compound & case & method & remark & minimum energy thermochemically required for the reaction at 0 K [eV] \\
\hline
gas-phase dissociative ionization e⁻ + Ru(CO)3(tBu-dad) → Ru(CO)2(tBu-dad)⁺ + CO + 2 e⁻ & tBu-dad: 1,4-di-tert-butyl-1,4-diazabutadiene & r²SCAN-D4//ωB97X-D3(BJ) & not checked against measurements & 7.75 \\
gas-phase dissociative ionization e⁻ + MgCl(NHMe) → MgCl + NHMe⁺ (rearranged) + 2 e⁻ & - & CCSD(T)//ωB97X-D3(BJ) & not checked against measurements & 9.16 \\
the gas-phase dissociative ionization e⁻ + BiCl → Bi + Cl⁺ + 2 e⁻ & - & CCSD(T)//ωB97X-D3(BJ) & not checked against measurements & 15.83 \\
the gas-phase dissociative ionization e⁻ + Ir(chd) → Ir + chd⁺ + 2 e⁻ & chd: 1,3-cyclohexadiene & r²SCAN-D4//ωB97X-D3(BJ) & not checked against measurements; includes a large, rough spin-orbit shift & 10.37 \\
loss of Br⁻ from CF2BrI on gas-phase electron attachment to leave neutral CF2I & - & r²SCAN-D4//ωB97X-D3(BJ) & not checked against measurements & -0.75 \\
the gas-phase dissociative ionization e⁻ + OsCl → Os + Cl⁺ + 2 e⁻ & - & B2GP-PLYP-D3(BJ)//ωB97X-D3(BJ) & not checked against measurements; includes a large, rough spin-orbit shift & 16.42 \\
the gas-phase dissociative electron attachment e⁻ + GeMe(vinyl) → GeMe + C2H3⁻ & - & B2GP-PLYP-D3(BJ)//ωB97X-D3(BJ) & not checked against measurements & 2.63 \\
the gas-phase dissociative ionization e⁻ + Ti(SiH3)Cl3 → TiCl3⁺ + SiH3 + 2 e⁻ & - & r²SCAN-D4//ωB97X-D3(BJ) & not checked against measurements & 10.39 \\
reaction TeHBr(g) + e⁻ → TeH⁺(g) + Br(g) + 2e⁻ & - & ωB97M-V//ωB97X-D3(BJ) & not checked against measurements & 11.00 \\
the gas-phase dissociative ionization e⁻ + PO2Br → PO2 + Br⁺ + 2 e⁻ & - & PBE0-D3(BJ)//ωB97X-D3(BJ) & not checked against measurements & 14.61 \\
the gas-phase dissociative ionization e⁻ + ZrI2 → ZrI⁺ + I + 2 e⁻ & - & r²SCAN-D4//ωB97X-D3(BJ) & not checked against measurements & 10.36 \\
gas-phase dissociative ionization e⁻ + MeOCH2CH2OMe → CH3OCH2CH2O⁺ (as loosely held pieces) + CH3 + 2 e⁻ & parent molecule: 1,2-dimethoxyethane & B2GP-PLYP-D3(BJ)//ωB97X-D3(BJ) & this method's mean absolute error is over its lab check's limit & 9.03 \\
gas-phase dissociative ionization e⁻ + nBuOH → nBu⁺ (rearranged) + OH + 2 e⁻ & parent molecule: 1-butanol & PBE0-D3(BJ)//ωB97X-D3(BJ) & - & 10.88 \\
gas-phase ion-pair formation e⁻ + VMe4 → VMe3⁺ (rearranged) + CH3⁻ + e⁻ & - & B2GP-PLYP-D3(BJ)//ωB97X-D3(BJ) & not checked against measurements & 8.88 \\
C2H⁺ + C2H + 2e⁻ channel in electron ionization of gaseous C4H2 & parent molecule: butadiyne & B2GP-PLYP-D3(BJ)//ωB97X-D3(BJ) & this method's mean absolute error is over its lab check's limit & 18.74 \\
dissociative electron ionisation of isolated SnH2(CF3) (products: SnH2, CF3⁺, 2 e⁻) & - & B2GP-PLYP-D3(BJ)//ωB97X-D3(BJ) & not checked against measurements & 10.67 \\
the gas-phase dissociative ionization e⁻ + Al(NEt2) → Al⁺ + NEt2 + 2 e⁻ & - & CCSD(T)//ωB97X-D3(BJ) & not checked against measurements & 9.70 \\
reaction SiFCl2I(g) + e⁻ → SiFClI⁺(g) + Cl(g) + 2e⁻ & - & r²SCAN-D4//ωB97X-D3(BJ) & not checked against measurements & 12.48 \\
the gas-phase dissociative electron attachment e⁻ + WF5(OEt) → WF4(OEt) + F⁻ & - & r²SCAN-D4//ωB97X-D3(BJ) & not checked against measurements & 2.04 \\
gas-phase ion-pair formation e⁻ + MoO2Cl2(NHMe2) → MoO2Cl(NHMe2)⁺ + Cl⁻ + e⁻ & - & ωB97M-V//ωB97X-D3(BJ) & not checked against measurements & 6.95 \\
gas-phase dissociative ionization e⁻ + TaF5(NMe3) → TaF4(NMe3) + F⁺ + 2 e⁻ & - & PBE0-D3(BJ)//ωB97X-D3(BJ) & not checked against measurements & 23.53 \\
gas-phase dissociative electron attachment e⁻ + RuMeCl2 → RuCl2⁻ + CH3 & - & ωB97M-V//ωB97X-D3(BJ) & not checked against measurements & -0.90 \\
gas-phase dissociative ionization e⁻ + InH2(OEt) → InH(OEt)⁺ + H + 2 e⁻ & - & B2GP-PLYP-D3(BJ)//ωB97X-D3(BJ) & not checked against measurements & 9.61 \\
gas-phase dissociative ionization e⁻ + SiPh → Si⁺ + Ph + 2 e⁻ & - & PBE0-D3(BJ)//ωB97X-D3(BJ) & not checked against measurements & 11.72 \\